compound & space group & case & theory & remark & electron band mass [mₑ] \\
\hline
tetragonal Al$_{4}$NPAs$_{2}$ & I$\bar{4}$ & - & DFT (PBE) & - & 0.21 \\
NaLuS2 & R-3m & +1.2% shear strain between [1-100] and [11-20] & DFT (PBE) & doubtful & 0.53 \\
trigonal BaAlSiH & P3m1 & under biaxial strain of +1% in the (0001) plane, other dimensions fixed & revPBE & - & 0.32 \\
LuVS4 & I41/amd & - & DFT (PBEsol) & - & 0.49 \\